## ZB gallium arsenide, B in an interstitial position (B<sub>i</sub>), at the energy minimum of the migration path
HSE06 hybrid DFT results
remark: a rival form or path lies close; the same calculation in r2SCAN missed its lab check
relaxation volume (charge -1, Fermi level at the valence band top): 12.6 Å³
relaxation volume (charge -1, Fermi level at the conduction band bottom): -6.2 Å³